When HfAl2Si [Cmcm] is calculated with DFT-r2SCAN, the states at the Fermi level is 0.29 per eV per atom.